DFT results

According to r²SCAN, Ba₂Mg₁₅Zn₂ (R3̄m) has a volume per atom of 25.5 Å^3/atom.